β-phase Si3N4 (0001) surface functionalized with NH2 at 6.0 groups/nm² and NH at 6.0 groups/nm², etch step (*N)2(*NH)Si(OH) + HF(g) + H2O(g) → (*N)2SiF(OH)···*NH2 + H2O(g) (HF adding across the Si-N back bond (to *NH), with H2O as the proton's relay), A_cell = 1.50 nm²
functional: HSE06-D3(BJ)//r²SCAN+rVV10 with a ωB97M-V cluster correction
remark: r2SCAN+rVV10 missed its lab check on barriers; a proton is already shared or passed in the adsorbed state
activation barrier (from the start of the path): 1.42 eV

InGaZnO4 (P2/m), Zn–N complex (Zn_Ga–N_O), cation-ordered structure, O site coordinated by 2 Ga + 2 Zn, average distance 1.99 Å, total magnetic moment 2 μB for q = +2 and 1 μB for q = +1, metastable configuration for q = +2
functional: HSE06 hybrid DFT
remark: one charge is never the lowest (negative U)
transition level above valence band (+2/+1): 1.12 eV
transition level below conduction band (+2/+1): 1.90 eV

Al-P bond breaking by acid hydrolysis (H3O⁺, aqueous) in the AlCl2(H2O)-PH2 cluster model of AlP, reactants plus 3 explicit H2O, etchant conc. 1 M, hydrolysis route
functional: r²SCAN-D4/SMD//B3LYP-D4
remark: this method missed its lab check; the vibrations don't confirm a saddle; includes the metal's uptake of water; the metal may hold too few waters
Gibbs energy of the second transition state relative to the separated reactants (Al-P breaks, 25 °C): -63.4 kJ/mol

YMg2Cu9 (P63/mmc), r2SCAN structure
functional: r²SCAN + SOC
product ρλ of resistivity and mean free path (constant mean free path, along a): 20.0 ×10⁻¹⁶ Ω m²
product ρλ of resistivity and mean free path (constant mean free path, along c): 7.89 ×10⁻¹⁶ Ω m²
product ρλ of resistivity and mean free path (constant mean free path, from the conductivity's mean over directions): 13.2 ×10⁻¹⁶ Ω m²

Ge(110) surface with each topmost Ge atom bonded to one H atom, etch step (*Ge)(*GeH)2GeCl + H2O(g) → (*Ge)(*GeH)GeCl(OH) + *GeH2 (H2O breaking the Ge-Ge chain bond), A_cell = 1.36 nm²
functional: HSE06-D3(BJ)//r²SCAN+rVV10 with a ωB97M-V cluster correction
remark: not checked against measurements
adsorption energy before reaction (negative if bound): -0.22 eV
reaction energy (from the separated reactants to the product): 1.18 eV

monoclinic ZrO2 (P21/c), Y–Ti complex (Y_Zr–Ti_Zr), charge-state-specific ground-state geometry
functional: r2SCAN meta-GGA
remark: not checked against measurements
lowest principal value of the elastic dipole (positive if it expands the crystal) (charge -1, Fermi level at the valence band top): -2.7 eV
middle principal value of the elastic dipole (positive if it expands the crystal) (charge -1, Fermi level at the valence band top): 2.2 eV
highest principal value of the elastic dipole (positive if it expands the crystal) (charge -1, Fermi level at the valence band top): 6.9 eV

amorphous Ga-Zn oxide (Ga:Zn = 1:1), O atom (bonded to 1 Ga and 3 Zn; 2.94 Å from the defect) at interstitial H (charge -1; as a hydroxyl; nearest metals Ga at 2.5 Å, Ga at 2.6 Å, Zn at 2.6 Å, Zn at 2.9 Å and Zn at 3.4 Å)
functional: r2SCAN meta-GGA
remark: such values missed their lab check; a learned potential made the glass; metals trap two of the electrons; includes a lasting rearrangement of the glass
quadrupole coupling C_Q of ¹⁷O: 3.01 MHz
field-gradient asymmetry η: 0.78

theta-Al2O3 (C2/m), Si on Al's site next to a vacancy of O, charge 0, spin 1/2, on the Al site with 4 O at a mean 1.77 Å and the O site with 3 Al at a mean 1.79 Å, about C1 symmetry, nucleus: O with 3 Al at 1.76 to 1.86 Å, 3.36 Å from the atom with the most spin
functional: HSE06 hybrid DFT
net p spin on the atom (in its PAW sphere): 0.010 electrons

oxidation of the Ge–Si bond in GeH(SiH3)(OH)-SiH3 (a cluster model of SiGe) by aqueous H2O2 in the presence of HCl, extra explicit H2O: 3, etchant: 1 M and preassociated, oxidation: multistep
functional: ωB97M-V/C-PCM//B3LYP-D4
remark: this method missed its lab check
Gibbs energy of the reactant complex relative to the separated reactants (25 °C): 11.1 kJ/mol
Gibbs energy of the first transition state relative to the separated reactants (Si-O forms and 2 H transfers, 25 °C): 82.2 kJ/mol
Gibbs energy of the first intermediate relative to the separated reactants (with the bond whole, 25 °C): 66.3 kJ/mol
Gibbs energy of the second transition state relative to the separated reactants (Ge-Si breaks, 25 °C): 87.2 kJ/mol
Gibbs energy of the second intermediate relative to the separated reactants (with the bond broken and nothing in its place, 25 °C): 43.7 kJ/mol
Gibbs energy of the third transition state relative to the separated reactants (Ge-O forms, O-O breaks and H transfer, 25 °C): 85.0 kJ/mol

non-crystalline In-Ga oxide of metal composition In:Ga = 2:1, Ga atom (bonded to 5 O; 3.54 Å from the defect) at an O vacancy holding one H (charge -1; as H on metal; the missing O was bonded to 3 In and 1 Ga; nearest metals In at 1.9 Å, Ga at 2.1 Å, In at 2.1 Å, In at 2.6 Å and In at 3.3 Å)
functional: r2SCAN meta-GGA
remark: not checked against measurements; a learned potential made the glass; the structure isn't a minimum in HSE06; it may ionize in a larger cell; metals trap two of the electrons, and in HSE06 such forms are almost never as stable as charge +1; without the cell's charged background, about 0.2 eV higher per unit of positive charge; with the core hole its sign may differ
initial-state Ga 1s binding-energy shift (relative to its element's mean in the defect-free film): -0.40 eV
initial-state Ga 1s binding-energy shift (relative to the same atom without the defect): -0.18 eV

Ir(111) surface with a 1/4 ML (2×2) oxygen overlayer in fcc hollow sites, Al atom (bonded to C and 2 Cl, and to O of the surface) of intact adsorbed AlMeCl2, θ = 0.98 nm⁻²
functional: PBEsol ΔSCF on r²SCAN+rVV10 geometries
remark: its lab check passed, but had no case like this; its calibration, in a metal, may not carry over; at best metastable, as a reacted form is lower
core-level Al 2p3/2 binding energy (from the Fermi level, calibrated to one measured line): 73.28 eV

AlN, Sb incorporated on the N sublattice (Sb_N), charge +1, spin 1/2, about C3v symmetry, nucleus: Sb with 4 Al at 2.39 to 2.55 Å, part of the defect and with the most spin
functional: HSE06 hybrid DFT
remark: the isotropic part lacks core polarization
isotropic ¹²¹Sb hyperfine coupling a: 140 MHz
axial ¹²¹Sb hyperfine coupling b (A∥ = a + 2b): 447 MHz